Simulation summary

DFT (r2SCAN) gives the (103) surface of ScTa2C3 (space group Immm) a r2SCAN E_ads(H2, molecular) of -0.13 eV.
DFT (r2SCAN) gives a (310)-oriented surface of Bi2GeO5 (space group Cmc21) a r2SCAN E_ads(H2, molecular) of -0.08 eV.
DFT (r2SCAN) predicts that a (010)-oriented surface of CrTaO4 (space group Cmmm) has a r2SCAN E_ads(H2, molecular) of -0.27 eV.
DFT (r2SCAN) gives a (100)-oriented surface of Cu2Mn3O8 (space group C2/m) a r2SCAN E_ads(H2, molecular) of -0.09 eV.
DFT (r2SCAN) gives a (103)-oriented surface of TaAs (space group I41md) a r2SCAN E_ads(H2, molecular) of -0.08 eV.
DFT (r2SCAN) predicts that the (101) surface of YHf3N4 (space group C2/m) has a r2SCAN E_ads(H2, molecular) of -0.09 eV.
DFT (r2SCAN) gives a (100)-oriented surface of Gd3AlO (space group Pm-3m) a r2SCAN E_ads(H2, molecular) of -0.26 eV.
DFT (r2SCAN) predicts that a (112)-oriented surface of Sr5Ge3 (space group I4/mcm) has a r2SCAN E_ads(H2, molecular) of -0.13 eV.